DFT results

SrZn₂P₂ (strontium zinc phosphide) in P3̄m1, trigonal
functional: an optimally tuned hybrid (PBE-based)
optimally tuned αSR: 20.5 %
spatial spread of the Wannier orbital on which the hybrid functional is tuned: 3.81 Å²

ZnIn₂SnO₆ (zinc indium tin oxide) in R3, rhombohedral
functional: an optimally tuned hybrid (PBE-based)
optimally tuned αSR: 23.2 %
spatial spread of the Wannier orbital on which the hybrid functional is tuned: 1.12 Å²

Sr₃Sc₄O₉ (strontium scandium oxide) in R3, rhombohedral
functional: an optimally tuned hybrid (PBE-based)
optimally tuned αSR: 26.8 %
spatial spread of the Wannier orbital on which the hybrid functional is tuned: 1.29 Å²

Cu₂P₇ (copper phosphide) in C2/m, monoclinic
functional: an optimally tuned hybrid (PBE-based)
optimally tuned αSR: 18.7 %
spatial spread of the Wannier orbital on which the hybrid functional is tuned: 1.99 Å²

Ag₃TaS₄ (silver tantalum sulfide) in P4̄3m, cubic
functional: an optimally tuned hybrid (PBE-based)
optimally tuned αSR: 23.7 %
spatial spread of the Wannier orbital on which the hybrid functional is tuned: 2.31 Å²

InAlO₃ (indium aluminum oxide) in P6₃/mmc, hexagonal
functional: an optimally tuned hybrid (PBE-based)
optimally tuned αSR: 32.1 %
spatial spread of the Wannier orbital on which the hybrid functional is tuned: 0.97 Å²

GeSiTe₃ in P2₁/c, monoclinic
functional: an optimally tuned hybrid (PBE-based)
optimally tuned αSR: 34.4 %
spatial spread of the Wannier orbital on which the hybrid functional is tuned: 3.07 Å²

NaYMgWO6 in P21
functional: an optimally tuned hybrid (PBE-based)
optimally tuned αSR: 26.4 %
spatial spread of the Wannier orbital on which the hybrid functional is tuned: 1.20 Å²

LaBN₂ in P1̄, triclinic
functional: an optimally tuned hybrid (PBE-based)
optimally tuned αSR: 18.3 %
spatial spread of the Wannier orbital on which the hybrid functional is tuned: 2.65 Å²

RbAgHfTe₃ (rubidium silver hafnium telluride) in P2₁/m, monoclinic
functional: an optimally tuned hybrid (PBE-based)
optimally tuned αSR: 29.5 %
spatial spread of the Wannier orbital on which the hybrid functional is tuned: 3.46 Å²

CsGaS₂-mC16
functional: an optimally tuned hybrid (PBE-based)
optimally tuned αSR: 31.4 %
spatial spread of the Wannier orbital on which the hybrid functional is tuned: 2.45 Å²

SrZr(BO₃)₂ in R3̄, rhombohedral
functional: an optimally tuned hybrid (PBE-based)
optimally tuned αSR: 32.0 %
spatial spread of the Wannier orbital on which the hybrid functional is tuned: 0.98 Å²

Cu₂InBS₄ in I4̄, tetragonal
functional: an optimally tuned hybrid (PBE-based)
optimally tuned αSR: 23.6 %
spatial spread of the Wannier orbital on which the hybrid functional is tuned: 4.16 Å²

Cs2AgNbS4 in Fddd
functional: an optimally tuned hybrid (PBE-based)
optimally tuned αSR: 26.5 %
spatial spread of the Wannier orbital on which the hybrid functional is tuned: 2.55 Å²

LiAlTe2 in I-42d
functional: an optimally tuned hybrid (PBE-based)
optimally tuned αSR: 40.4 %
spatial spread of the Wannier orbital on which the hybrid functional is tuned: 2.79 Å²

yttrium vanadate in Cmcm, orthorhombic
functional: an optimally tuned hybrid (PBE-based)
optimally tuned αSR: 22.4 %
spatial spread of the Wannier orbital on which the hybrid functional is tuned: 1.06 Å²

Tl₂CdTe₂ (thallium cadmium telluride) in P2₁/c, monoclinic
functional: an optimally tuned hybrid (PBE-based)
optimally tuned αSR: 25.3 %
spatial spread of the Wannier orbital on which the hybrid functional is tuned: 6.38 Å²

AgZn₂AlTe₄ (silver zinc aluminum telluride) in I4̄2m, tetragonal
functional: an optimally tuned hybrid (PBE-based)
optimally tuned αSR: 34.4 %
spatial spread of the Wannier orbital on which the hybrid functional is tuned: 3.45 Å²

Ag2InGaTe2Se2 in C2
functional: an optimally tuned hybrid (PBE-based)
optimally tuned αSR: 31.0 %
spatial spread of the Wannier orbital on which the hybrid functional is tuned: 3.22 Å²

BaAg2SnS4 in I222
functional: an optimally tuned hybrid (PBE-based)
optimally tuned αSR: 27.8 %
spatial spread of the Wannier orbital on which the hybrid functional is tuned: 2.29 Å²

BaGa₂B₂O₇ in Cmcm, orthorhombic
functional: an optimally tuned hybrid (PBE-based)
optimally tuned αSR: 28.5 %
spatial spread of the Wannier orbital on which the hybrid functional is tuned: 1.27 Å²

CdZn₂Te₃ (cadmium zinc telluride) in Cc, monoclinic
functional: an optimally tuned hybrid (PBE-based)
optimally tuned αSR: 34.4 %
spatial spread of the Wannier orbital on which the hybrid functional is tuned: 3.41 Å²

SrP (strontium phosphide) in P6̄2m, hexagonal
functional: an optimally tuned hybrid (PBE-based)
optimally tuned αSR: 28.4 %
spatial spread of the Wannier orbital on which the hybrid functional is tuned: 5.68 Å²

BaMg₂O₃ (barium magnesium oxide) in P3̄m1, trigonal
functional: an optimally tuned hybrid (PBE-based)
optimally tuned αSR: 30.9 %
spatial spread of the Wannier orbital on which the hybrid functional is tuned: 0.95 Å²